DFT results

bare W(110), reaction HfCp2Me2 → Hf(C5H5)2Me* + Me* (HfCp2Me2 = bis(cyclopentadienyl)dimethylhafnium) at a full inhibitor layer of (dimethylamino)trimethylsilane (bound by SiMe3(NMe2) → SiC5H14N* + ½ H2; 2.0 per nm²), less one molecule per cell,, 1.48 nm² cell | rev-vdW-DF2//r2SCAN+rVV10 (remark: not checked against measurements) | reaction energy (from the separated reactants to the adsorbed products): -1.87 eV
the reaction SiH* → H* + Si* on Si-terminated C49-TiSi2(021) (axes a < c < b) | r2SCAN+rVV10//rev-vdW-DF2 (remark: not checked against measurements) | reaction energy (each species adsorbed separately): -0.03 eV
TaI_ads → Ta_ads + I_ads on TaSi2(10-12), Si-terminated | r2SCAN+rVV10//rev-vdW-DF2 (remark: this method puts whole depositions too far uphill; the surface itself rearranges) | reaction energy (each species adsorbed separately): 1.09 eV
surface decomposition of Mo(OH)Cl4* to MoOCl4* + H* on the Si termination of tetragonal-phase MoSi2(112) | rev-vdW-DF2 (remark: this method puts whole depositions too far uphill; the surface itself rearranges) | reaction energy (each species adsorbed separately): 0.03 eV